Formula, Symmetry, observed, Theory, Remark, Result
RbSeO2F, "Cmc2_1, No. 36", -, r2SCAN meta-GGA, -, energy of formation -1.65 eV per atom
CsAuSe, Cmcm, -, r2SCAN meta-GGA, without LO-TO splitting, top optical phonon 228 cm⁻¹
Sc5Ga3O12, "Ia-3d, No. 230", -, HSE06 hybrid DFT, -, theoretical band gap 5.31 eV
HfSe2Cl2, C2/m, -, r2SCAN+rVV10, -, "lowest optical vibration 64 cm⁻¹; highest vibration at Γ, with the longitudinal shift 317 cm⁻¹"
SrHfS3, "Pnma, No. 62", -, r2SCAN+rVV10, -, "lowest optical vibration at Γ 43 cm⁻¹; highest vibration at Γ, with the longitudinal shift 370 cm⁻¹"
Sn2Ta2O7, I41md, -, HSE06 hybrid DFT, -, theoretical least direct gap 2.74 eV
SiH2, C2/m, -, r2SCAN+rVV10, -, net moment 0.00 μB per atom
ZnBe2WN4, "Pc, No. 7", -, r2SCAN meta-GGA, -, density 6.79 g/cm³; energy above competing phases 18 meV/atom; cohesive energy 5.30 eV/atom
SrTlSb, "Pnma, No. 62", -, r2SCAN+rVV10, -, density 6.82 g/cm³; energy above competing phases 29 meV/atom; cohesive energy 3.11 eV/atom; states at Fermi level 0.12 per eV per atom
Sb2O3(TeO3), "P2_1, No. 4", -, r2SCAN meta-GGA, -, density 5.69 g/cm³
Hf2Ru3As2, R3m, -, r2SCAN with spin-orbit coupling, -, band gap by r2SCAN with spin-orbit coupling 0.00 eV; topological band gap by r2SCAN 0.00 eV
In2Se3, "Cc, No. 9", In2Se3 (phase not stated): electronic permittivity 9.53, r2SCAN meta-GGA, -, electronic permittivity by r2SCAN 7.01